DFT results

When Co_i in ZnIn2GeN4 in I-42m is calculated with r²SCAN (remark: may include the filling of a band, with the framework broken), the Co binding energy (one added atom) is -3.02 eV. We ran r²SCAN on Co_i in 6H-Ba3CaRu2O9 and found that its Co binding energy (one added atom) is -1.71 eV, its relaxation volume Ω_rel of an interstitial cobalt atom is 16.3 Å3 and its change in the cell's net magnetic moment due to a single cobalt interstitial is 1 Bohr magnetons. When Co_i in InIr2O6 in P2_1/m is calculated with r²SCAN (remark: may include the filling of a band), the Co binding energy (one added atom) is 0.65 eV. We ran revTPSS on Co_i in Nb5N6 in P6_3/mcm and found that its Co binding energy (one added atom) is -2.00 eV, its relaxation volume Ω_rel of an interstitial cobalt atom is 1.6 Å3 and its change in the cell's net magnetic moment due to a single cobalt interstitial is 0.00 Bohr magnetons. We ran r²SCAN on Co_i in ordered FeGe0.5Si0.5 in P4/mmm (remark: for that concentration alone) and found that its Co binding energy (one added atom) is -4.25 eV. We ran r²SCAN on Co_i in VS in P6_3/mmc and found that its Co binding energy (one added atom) is -3.34 eV, its relaxation volume Ω_rel of an interstitial cobalt atom is 3.5 Å3 and its change in the cell's net magnetic moment due to a single cobalt interstitial is 1 Bohr magnetons. When Co_i in Ta3Ga2N in P4_132 is calculated with r²SCAN, the Co binding energy (one added atom) is -3.31 eV, the relaxation volume Ω_rel of an interstitial cobalt atom is 14.1 Å3 and the change in the cell's net magnetic moment due to a single cobalt interstitial is 0.00 Bohr magnetons. When Co_i in LTO La2NiO4 is calculated with r2SCAN+U (remark: with the framework broken), the Co binding energy (one added atom) is -4.30 eV.